crystal & case & functional & remark & E$_{a}$ (from the adsorbed state) [eV] \\
\hline
(101) surface of α-cristobalite SiO$_{2}$ with a single-silanol density of 4.9 nm⁻² & etch step (*NH)2(*O)SiF + HF(g) + NH3(g) → (*NH)2SiF2 + *OH + NH3(g) (HF breaking the Si-O back bond, with NH3 as the proton's relay; NH in place of two of the site's O neighbours), lateral cell size: 1.63 nm² & RPBE//r2SCAN+rVV10 & r2SCAN+rVV10 missed its lab check on barriers; a higher saddle may lie on the way; a proton is already shared or passed in the adsorbed state; the saddle covers only a later part of the step & 1.35 \\